Simulation summary

Q: What does DFT-LDA give for AgGa2S3I (space group Cm)?
A: The volume per atom is 22.9 Å³/atom.

Q: What does PBEsol+DMFT give for hexagonal ReVS₂Se₂ (space group P6̄m2)?
A: The largest long-lived d-shell local moment in the paramagnetic state is 0.494 μB, the max. d-shell μ_inst is 1.861 μB and the quasi-particle mass in units of the bare band mass is 1.230.

Task: estimate the r²SCAN+D3(BJ) result for TiW2S2Se4 (space group P3m1).
Answer: optical reflectivity at a wavelength of 589 nm 34.01 %, n at 589 nm 3.683, 589 nm extinction coefficient 0.627, n at 193 nm 1.647 and 193 nm extinction coefficient 2.224

Q: What does PET-OMat-S (machine-learned potential) give for tetragonal Cu₂MnHfS₄ (space group I4̄2m)?
A: The volume per atom is 20.3 Å³/atom.